DFT results

| formula | space group | system | theory | result |
|---|---|---|---|---|
| Fe2Co3Ni3 | P-4m2 | - | PET-OMat-S (machine-learned potential) | shear modulus (Hill average) 87.08 GPa; Young's modulus (Hill average) 224.1 GPa; elastic constant C11 235.8 GPa; elastic constant C12 135.7 GPa; elastic constant C13 149.4 GPa; elastic constant C33 237.7 GPa |
| IrNi | Pmmm | (3,3) superlattice | PET-OMat-S (machine-learned potential) | shear modulus (Hill average) 119.0 GPa; Young's modulus (Hill average) 309.5 GPa; Poisson's ratio (Hill average) 0.301; longitudinal speed of sound in a polycrystal 5.078 km/s; transverse speed of sound in a polycrystal 2.710 km/s; elastic Debye temperature 384.7 K |
| NbZrCN | P4mm | (2,2) superlattice | PET-OMAD-S (machine-learned potential) | shear modulus (Hill average) 145.3 GPa; Young's modulus (Hill average) 364.8 GPa |
| Nb5TaC6 | P-62m | - | SevenNet-0 (machine-learned potential) | shear modulus (Hill average) 86.39 GPa; Young's modulus (Hill average) 236.4 GPa; elastic constant C11 406.4 GPa; elastic constant C12 278.9 GPa; elastic constant C13 223.6 GPa; elastic constant C33 427.9 GPa |